Simulation summary

## Ti3SiC2(20-21) in P6_3/mmc, #194
r2SCAN meta-GGA results
surface energy: 2.2 J/m²

## TiNF(0 0 1) in Pmmn, #59
r2SCAN+rVV10 results
surface energy: 0.2 J/m²

## tetragonal Ta(2 0 1) in P4_2/mnm, #136
DFT (PBEsol) results
surface energy: 2.9 J/m²
experiment: Ta (Im-3m): mean surface energy 2.5 J/m² (solid at melting point)

## Zr5TaSi4(1 2 1) in P4/m, #83
r2SCAN+rVV10 results
surface energy: 2.3 J/m²

## YMgCu4 in F-43m, (210) surface
r2SCAN meta-GGA results
surface energy: 1.5 J/m²

## CrB-type NiB(1 3 0), no spin
r2SCAN meta-GGA results
surface energy: 2.0 J/m²

## N2S3O5(0 2 1) in P2_1/c, #14
r2SCAN+rVV10 results
surface energy: 0.2 J/m²

## ZnFeCrO4 spinel(2 1 1) in Imma, #74
r2SCAN+U results
remark: may be polar
surface energy: 1.6 J/m²

## TiTaNb in Fmm2, (001) surface
r2SCAN meta-GGA results
surface energy: 2.0 J/m²

## Au2Sb3(10-17) in R-3m, #166
r2SCAN+rVV10 results
remark: perhaps lowered by a distortion
surface energy: 0.7 J/m²

## Mg3Zn3Ga8(1 3 0) in Immm, #71
r2SCAN meta-GGA results
surface energy: 0.6 J/m²

## Pr2ErSi2(2 2 1) in P4/mbm, #127
r2SCAN meta-GGA results
surface energy: 1.3 J/m²